Calculated properties

| Crystal | System | Method | Remark | Forward barrier from the adsorbed state [eV] | Transition-state energy relative to the separated reactants [eV] | E(TS) − E(adsorbed products) [eV] | Largest energy rise from any state to any later state along the reaction coordinate, including product desorption [eV] |
|---|---|---|---|---|---|---|---|
| silicon (111) surface with one Si–H bond per top-layer atom | reaction Si-H* + BCl3 → Si-BCl2* + HCl (ligand exchange on a hydrogen-ended surface), 1.15 nm² cell | HSE06-D3(BJ)//r2SCAN+rVV10 | not checked against measurements | 1.57 | 1.23 | 0.94 | 1.57 |